crystal & space group & case & theory & result \\
\hline
Sr-Sn-Pb compound SrSnPb$_2$ & P4/mmm & pressure: 1 GPa & DFT-PBEsol & volume 28.6 Å³/atom \\
W$_4$S$_5$Se$_3$ & Pm & - & HSE06@PBE & calculated band gap 1.30 eV \\
W$_2$S$_3$Se & Pmc2$_1$ & - & GFN1-xTB (tight binding) & energy relative to the Pmn21 order 1.256 meV/atom \\
TiSiO4 & P-3m1 & - & DFT-PBE & calculated smallest direct gap 3.337 eV \\